Calculated properties

monoclinic ordered In0.75Ga0.25Te0.125Se0.875 in Cm, #8, two-dimensional (2D) nanosheet, 2 layers / HSE12 (remark: doubtful) / electron affinity: 3.96 eV
HfSi2C3 in Imm2, (100) surface, 6.4 Å film / r2SCAN / electron affinity: 3.26 eV